First-principles data

Within r2SCAN, a Ga atom (neighbours O at 1.84, 1.92, 1.92 and 2.13 Å; H at 1.70 Å; nearest metal Zn at 3.08 Å; 1.69 Å from the defect) at an O vacancy holding one H (charge 0; as H on metal; the missing O was bonded to 1 In, 1 Ga and 1 Zn; nearest metals Ga at 1.7 Å, Zn at 1.9 Å, In at 2.5 Å, In at 3.7 Å and In at 3.9 Å) in a-InGaZnO (In:Ga:Zn = 2:1:1) (remark: a learned potential made the glass; it may ionize in a larger cell; this form is never the stable one in HSE06) is found to have an integrated s spin density within the atom's PAW sphere of 0.013 electrons, a p-electron spin moment of the atom within its PAW sphere of 0.018 electrons and a spin-up minus spin-down d occupation in the atom's PAW sphere of 0.004 electrons.
An In atom (neighbours O at 2.08, 2.11, 2.14, 2.17 and 2.20 Å; nearest metal Zn at 3.06 Å; 4.86 Å from the defect) at an O vacancy with one H 2.7 Å away (charge 0; as H on metal; the missing O was bonded to 2 In and 2 Zn; the metals nearest to the vacant site are In at 2.0 Å, Zn at 2.0 Å, In at 2.2 Å, Zn at 2.7 Å and Ga at 3.6 Å) in a-InGaZnO (In:Ga:Zn = 5:1:6) was studied in r2SCAN (remark: a learned potential made the glass; this form is never the stable one in HSE06), where its integrated s spin density within the atom's PAW sphere equals 0.001 electrons, its p-electron spin moment of the atom within its PAW sphere equals 0.001 electrons and its spin-up minus spin-down d occupation in the atom's PAW sphere equals 0.000 electrons.
An In atom (neighbours O at 2.10, 2.10, 2.22, 2.23, 2.23 and 2.24 Å; nearest metal Ga at 3.02 Å; 5.2 Å from the defect) at an O vacancy holding one H (charge 0; as H on metal; the missing O was bonded to 1 In, 1 Ga and 1 Zn; nearest metals In at 2.1 Å, Zn at 2.1 Å, Ga at 3.0 Å, Ga at 3.5 Å and Zn at 3.7 Å) in amorphous InGaZnO4 of low density (4.75 g/cm³) was studied in r2SCAN (remark: a learned potential made the glass; this form is never the stable one in HSE06), where its integrated s spin density within the atom's PAW sphere equals 0.002 electrons, its p-electron spin moment of the atom within its PAW sphere equals 0.002 electrons and its spin-up minus spin-down d occupation in the atom's PAW sphere equals 0.001 electrons.
Within r2SCAN, an In atom (neighbours O at 2.13, 2.13, 2.13, 2.17, 2.34 and 2.51 Å; nearest metal Ga at 3.17 Å; 4.41 Å from the defect) at an O vacancy holding one H (charge 0; as H on metal; the missing O was bonded to 3 Ga; nearest metals Ga at 1.6 Å, Ga at 1.9 Å, Ga at 2.3 Å, In at 3.3 Å and In at 3.7 Å) in non-crystalline In-Ga oxide of metal composition In:Ga = 1:2 (remark: a learned potential made the glass; it may ionize in a larger cell; this form is never the stable one in HSE06) is found to have an integrated s spin density within the atom's PAW sphere of 0.008 electrons, a p-electron spin moment of the atom within its PAW sphere of 0.002 electrons and a spin-up minus spin-down d occupation in the atom's PAW sphere of 0.000 electrons.
Within r2SCAN, an In atom (neighbours O at 2.06, 2.08, 2.09, 2.13 and 2.18 Å; nearest metal Ga at 3.00 Å; 5.25 Å from the defect) at an O vacancy holding one H (charge 0; as H on metal; the missing O was bonded to 1 In and 2 Ga; nearest metals Ga at 1.8 Å, In at 2.1 Å, Ga at 2.8 Å, In at 3.5 Å and Ga at 3.7 Å) in non-crystalline In-Ga oxide of metal composition In:Ga = 1:1 (remark: a learned potential made the glass; it may ionize in a larger cell; this form is never the stable one in HSE06) is found to have an integrated s spin density within the atom's PAW sphere of 0.003 electrons, a p-electron spin moment of the atom within its PAW sphere of 0.001 electrons and a spin-up minus spin-down d occupation in the atom's PAW sphere of 0.001 electrons.
Within HSE06 on r2SCAN geometries, a Zn atom (neighbours O at 1.94, 1.97, 1.98, 2.16 and 2.37 Å; nearest metal Zn at 2.91 Å; 4.36 Å from the defect) at an O vacancy holding one H (charge 0; as H on metal; the missing O was bonded to 1 In, 1 Ga and 2 Zn; nearest metals Ga at 1.9 Å, Zn at 2.0 Å, Zn at 2.3 Å, In at 2.8 Å and Ga at 3.6 Å) in a-InGaZnO (In:Ga:Zn = 1:3:6) (remark: a learned potential made the glass; it may ionize in a larger cell; this form is never the stable one in HSE06) is found to have an integrated s spin density within the atom's PAW sphere of 0.005 electrons, a p-electron spin moment of the atom within its PAW sphere of 0.005 electrons and a spin-up minus spin-down d occupation in the atom's PAW sphere of 0.001 electrons.
Within LAK on r2SCAN geometries, an In atom (neighbours O at 2.09, 2.09, 2.12, 2.25, 2.37 and 2.63 Å; nearest metal Zn at 3.10 Å; 4.82 Å from the defect) at an O vacancy with one H 2.2 Å away (charge 0; as H on metal; the missing O was bonded to 2 In and 1 Ga; the metals nearest to the vacant site are In at 1.7 Å, Ga at 1.9 Å, In at 2.9 Å, Zn at 3.2 Å and In at 3.4 Å) in amorphous In-Ga-Zn oxide (In:Ga:Zn = 3:1:1) (remark: a learned potential made the glass; it may ionize in a larger cell; this form is never the stable one in HSE06) is found to have an integrated s spin density within the atom's PAW sphere of 0.006 electrons, a p-electron spin moment of the atom within its PAW sphere of 0.002 electrons and a spin-up minus spin-down d occupation in the atom's PAW sphere of 0.000 electrons.
An O atom (neighbours Ga at 1.86 Å (which has 5 O), In at 2.06 Å (6 O), In at 2.06 Å (3 O); 3.83 Å from the defect) at an O vacancy (charge +1; the missing O was bonded to 1 In and 2 Ga; nearest metals In at 2.1 Å, Ga at 2.2 Å, Ga at 2.4 Å, Ga at 2.8 Å and Ga at 2.8 Å) in amorphous In-Ga oxide (In:Ga = 1:5) was studied in r2SCAN (remark: a learned potential made the glass; this form is never the stable one in HSE06), where its integrated s spin density within the atom's PAW sphere equals 0.008 electrons and its p-electron spin moment of the atom within its PAW sphere equals 0.057 electrons.
Within r2SCAN, a Ga atom (neighbours O at 1.82, 1.83 and 1.85 Å; nearest metal Zn at 2.68 Å; 2.71 Å from the defect) at an O vacancy holding one H (charge 0; as H on metal; the missing O was bonded to 1 Ga and 2 Zn; nearest metals Zn at 1.8 Å, Zn at 2.1 Å, Zn at 2.7 Å, Ga at 2.7 Å and Zn at 2.8 Å) in non-crystalline Ga-Zn oxide of metal composition Ga:Zn = 1:5 (remark: a learned potential made the glass; this form is never the stable one in HSE06) is found to have an integrated s spin density within the atom's PAW sphere of 0.042 electrons, a p-electron spin moment of the atom within its PAW sphere of 0.063 electrons and a spin-up minus spin-down d occupation in the atom's PAW sphere of 0.023 electrons.
A Zn atom (neighbours O at 2.01, 2.01, 2.01 and 2.01 Å; nearest metal Zn at 2.72 Å; 6.38 Å from the defect) at an O vacancy holding one H (charge 0; as H on metal; the missing O was bonded to 2 Ga and 1 Zn; nearest metals Ga at 1.8 Å, Ga at 1.9 Å, Zn at 3.3 Å, Ga at 3.3 Å and Ga at 3.3 Å) in non-crystalline Ga-Zn oxide of metal composition Ga:Zn = 2:1 was studied in HSE06 on r2SCAN geometries (remark: a learned potential made the glass; the structure isn't a minimum in HSE06; it may ionize in a larger cell; this form is never the stable one in HSE06), where its integrated s spin density within the atom's PAW sphere equals 0.005 electrons, its p-electron spin moment of the atom within its PAW sphere equals 0.002 electrons and its spin-up minus spin-down d occupation in the atom's PAW sphere equals 0.000 electrons.
Within r2SCAN, an In atom (neighbours O at 2.12, 2.13, 2.18, 2.25, 2.35 and 2.46 Å; nearest metal Zn at 3.00 Å; 5.98 Å from the defect) at an O vacancy holding one H (charge 0; as H on metal; the missing O was bonded to 2 In and 1 Zn; nearest metals Zn at 1.9 Å, In at 2.1 Å, In at 2.9 Å, In at 3.2 Å and In at 3.4 Å) in non-crystalline In-Zn oxide of metal composition In:Zn = 1:1 (remark: a learned potential made the glass; it may ionize in a larger cell; this form is never the stable one in HSE06) is found to have an integrated s spin density within the atom's PAW sphere of 0.003 electrons, a p-electron spin moment of the atom within its PAW sphere of 0.000 electrons and a spin-up minus spin-down d occupation in the atom's PAW sphere of 0.000 electrons.
Within LAK on r2SCAN geometries, an O atom (neighbours Ga at 1.87 Å (which has 5 O), Ga at 1.90 Å (5 O), Ga at 2.09 Å (4 O), Ga at 2.11 Å (5 O); 2.28 Å from the defect) at an O vacancy holding one H (charge 0; as H on metal; the missing O was bonded to 3 Ga; nearest metals Ga at 1.6 Å, Ga at 1.8 Å, Ga at 2.3 Å, Ga at 3.3 Å and Ga at 3.7 Å) in amorphous Ga<sub>2</sub>O<sub>3</sub> (remark: a learned potential made the glass; this form is never the stable one in HSE06) is found to have an integrated s spin density within the atom's PAW sphere of 0.012 electrons and a p-electron spin moment of the atom within its PAW sphere of 0.061 electrons.
Within r2SCAN, an O atom (neighbours Ga at 1.87 Å (which has 4 O), Ga at 1.95 Å (5 O), Ga at 2.00 Å (4 O); 1.79 Å from the defect) at an O vacancy with one H 2.9 Å away (charge 0; as H on metal; the missing O was bonded to 3 Ga; the metals nearest to the vacant site are Ga at 1.7 Å, Ga at 1.8 Å, Ga at 2.2 Å, Ga at 3.4 Å and Ga at 3.4 Å) in amorphous Ga-Zn oxide (Ga:Zn = 5:1) (remark: a learned potential made the glass; this form is never the stable one in HSE06) is found to have an integrated s spin density within the atom's PAW sphere of 0.008 electrons and a p-electron spin moment of the atom within its PAW sphere of 0.066 electrons.
A Ga atom (neighbours O at 1.80, 1.83 and 1.90 Å; H at 1.67 Å; nearest metal Ga at 3.15 Å; 1.67 Å from the defect) at an O vacancy holding one H (charge 0; as H on metal; the missing O was bonded to 2 Ga and 1 Zn; nearest metals Ga at 2.0 Å, Zn at 2.0 Å, Ga at 2.1 Å, Ga at 3.4 Å and Zn at 3.9 Å) in a-InGaZnO (In:Ga:Zn = 1:3:2) was studied in r2SCAN (remark: a learned potential made the glass; this form is never the stable one in HSE06), where its integrated s spin density within the atom's PAW sphere equals 0.007 electrons, its p-electron spin moment of the atom within its PAW sphere equals 0.011 electrons and its spin-up minus spin-down d occupation in the atom's PAW sphere equals 0.003 electrons.
An In atom (neighbours O at 2.01, 2.10, 2.12 and 2.65 Å; nearest metal In at 3.09 Å; 2.46 Å from the defect) with the most spin in its sphere at an O vacancy holding one H (charge 0; as H on metal; the missing O was bonded to 4 In; nearest metals In at 2.4 Å, In at 2.5 Å, In at 2.5 Å, In at 2.5 Å and In at 2.6 Å) in amorphous In2O3 was studied in HSE06 on r2SCAN geometries (remark: a learned potential made the glass; it may ionize in a larger cell; this form is never the stable one in HSE06), where its integrated s spin density within the atom's PAW sphere equals 0.123 electrons, its p-electron spin moment of the atom within its PAW sphere equals 0.076 electrons and its spin-up minus spin-down d occupation in the atom's PAW sphere equals 0.006 electrons.
Within r2SCAN, a Zn atom (neighbours O at 2.05, 2.05, 2.06 and 2.37 Å; H at 1.68 Å; nearest metal Ga at 2.92 Å; 1.68 Å from the defect) at an O vacancy holding one H (charge 0; as H on metal; the missing O was bonded to 1 In, 1 Ga and 1 Zn; nearest metals Ga at 1.8 Å, Zn at 2.2 Å, In at 2.5 Å, Zn at 3.2 Å and Ga at 3.2 Å) in a-InGaZnO (In:Ga:Zn = 1:2:1) (remark: a learned potential made the glass; this form is never the stable one in HSE06) is found to have an integrated s spin density within the atom's PAW sphere of 0.010 electrons, a p-electron spin moment of the atom within its PAW sphere of 0.008 electrons and a spin-up minus spin-down d occupation in the atom's PAW sphere of 0.002 electrons.
An In atom (neighbours O at 2.05, 2.06, 2.12, 2.22 and 2.22 Å; nearest metal Zn at 3.11 Å; 2.44 Å from the defect) at an O vacancy with one H 2.8 Å away (charge 0; as H on metal; the missing O was bonded to 2 In and 1 Ga; the metals nearest to the vacant site are Ga at 1.8 Å, Ga at 2.3 Å, In at 2.4 Å, Zn at 2.5 Å and In at 2.9 Å) in a-InGaZnO (In:Ga:Zn = 4:2:3) was studied in LAK on r2SCAN geometries (remark: a learned potential made the glass; it may ionize in a larger cell; this form is never the stable one in HSE06), where its integrated s spin density within the atom's PAW sphere equals -0.002 electrons, its p-electron spin moment of the atom within its PAW sphere equals -0.002 electrons and its spin-up minus spin-down d occupation in the atom's PAW sphere equals 0.001 electrons.
An O atom (neighbours In at 2.08 Å (which has 4 O), In at 2.11 Å (6 O), Zn at 2.11 Å (4 O), In at 2.25 Å (6 O); 2.93 Å from the defect) at an O vacancy with one H 4.0 Å away (charge 0; as H on metal; the missing O was bonded to 3 In and 1 Ga; the metals nearest to the vacant site are In at 1.8 Å, In at 1.9 Å, In at 2.5 Å, In at 3.3 Å and In at 3.4 Å) in a-InGaZnO (In:Ga:Zn = 4:1:1) was studied in LAK on r2SCAN geometries (remark: a learned potential made the glass; it may ionize in a larger cell; this form is never the stable one in HSE06), where its integrated s spin density within the atom's PAW sphere equals 0.008 electrons and its p-electron spin moment of the atom within its PAW sphere equals 0.084 electrons.
An O atom (neighbours Ga at 1.89 Å (which has 4 O), Zn at 2.00 Å (4 O), In at 2.10 Å (5 O), Ga at 2.20 Å (3 O); 3.98 Å from the defect) at an O vacancy holding one H (charge 0; as H on metal; the missing O was bonded to 1 In, 1 Ga and 1 Zn; nearest metals In at 2.0 Å, Zn at 2.2 Å, Ga at 2.4 Å, Zn at 3.1 Å and Zn at 3.2 Å) in a-InGaZnO (In:Ga:Zn = 1:1:2) was studied in HSE06 on r2SCAN geometries (remark: a learned potential made the glass; it may ionize in a larger cell; this form is never the stable one in HSE06), where its integrated s spin density within the atom's PAW sphere equals 0.007 electrons and its p-electron spin moment of the atom within its PAW sphere equals 0.032 electrons.
Within HSE06 on r2SCAN geometries, a Zn atom (neighbours O at 1.93, 1.95 and 1.99 Å; nearest metal Zn at 2.89 Å; 1.74 Å from the defect) at an O vacancy with one H 3.2 Å away (charge 0; as H on metal; the missing O was bonded to 2 Ga and 1 Zn; the metals nearest to the vacant site are Ga at 1.6 Å, Zn at 1.7 Å, Zn at 2.6 Å, Ga at 3.1 Å and Ga at 3.2 Å) in amorphous Ga-Zn oxide (Ga:Zn = 1:1) (remark: a learned potential made the glass; this form is never the stable one in HSE06) is found to have an integrated s spin density within the atom's PAW sphere of 0.029 electrons, a p-electron spin moment of the atom within its PAW sphere of 0.042 electrons and a spin-up minus spin-down d occupation in the atom's PAW sphere of 0.012 electrons.